Ge (germanium) [#227], Si substituting for Ge at the (111) coherent twin boundary, defect charge 0, its bulk site taken as zero
functional: r2SCAN (VASP)
remark: not checked against measurements
E_site at d = 1.2 Å from the fault center (hexagonal layer): 0.010 eV
E_seg (cubic stacking, 2.1 Å from the fault midplane): -0.006 eV
E_seg (cubic stacking, 4.5 Å from the fault midplane): -0.002 eV
E_seg (cubic stacking, 5.3 Å from the fault midplane): 0.000 eV